Computed values

Compound	Space group	Case	Functional	Remark	Result	experiment
LaHfC	Pmmn	-	HSE06	-	theoretical Eg 0.0 eV	-
Cd5SSe2Te2	I4mm	-	SCAN	-	theoretical Eg 0.0 eV	-
Tl2PdCl3Br	Amm2	-	PBEsol	-	ε(0) 13	-
In2SbGaAlAs5	Cm	+1.5% [001] uniaxial strain	BEEF-vdW	-	strain energy 0.916 meV atom⁻¹; uniaxial stress (+ tensile, − compressive) 0.715 GPa	-
2Ha-tantalum diselenide	-	+1.6% [1-100] uniaxial strain	r2SCAN+D3(BJ)	-	lattice parameter a 3.485 Å; c-axis length 12.96 Å; crystal density 8.350 g/cm3; ⟨dNN⟩ 2.591 Å; minimum distance from Se to its nearest neighbors 2.591 Å; maximum first-shell Se–neighbour separation r_max 2.606 Å	unstrained TaSe2 (2H, P63/mmc): a = 3.42 Å, density = 8.669 g/cm³
Hg3WN4	I-42m	-	HSE06	-	theoretical minimum direct band gap 1.538 eV	-
MgCdHg2S4	P3m1	-	r2SCAN-L	-	theoretical Eg 0.6 eV	-
orthorhombic lanthanum tantalate	-	-	SOGGA	doubtful: it includes the strain energy of another functional's geometry	formation energy from the elements -3.3 eV/atom	-
Hf3TiRh2	P4/mmm	-	LDA	doubtful: it includes the strain energy of another functional's geometry	formation energy from the elements -0.6 eV/atom	-
Ba2Cu2MnO2Se2	I4/mmm	-	SCAN+rVV10	-	total magnetic moment per atom 0.5 μ_B/atom	-
Fr2TlInCl6	Fm-3m	-	PET-MAD-S 1.6+D3(BJ) (machine-learned potential)	-	formation energy from the elements -1.8 eV/atom	-
BaSrPd2Si2Ge4	Amm2	-	PBEsol	-	volume per atom 20 Å^3/atom	-
Al2In2SnO8	C2/m	-	SevenNet-l3i5 (machine-learned potential)	-	volume per atom 13 Å^3/atom	-
Ti5Ir3	P4/mmm	-	MACE-MPA-0 (machine-learned potential)	without LO-TO splitting	top zone-centre optical mode 346 cm^-1	-
TlNaCdSnS4	I-4	-	PET-OMAD-S (machine-learned potential)	-	volume per atom 26 Å^3/atom	-
ScAl4AgSe8	R3m	-	r2SCAN	-	CBM effective mass 0.16 m₀	-